- KCsSe in F-43m: DFT-PBEsol ΔHf -1.06 eV atom⁻¹
- Zn3Au in Pm-3m: DFT-HSE06 ΔHf -0.14 eV atom⁻¹; vs experiment: Zn3Au (Pm-3n): formation enthalpy = -93.8 kJ/mol (298 K)